TaWS2Te2, 2D sheet / PBEsol / ΔE_f: -0.55 eV atom⁻¹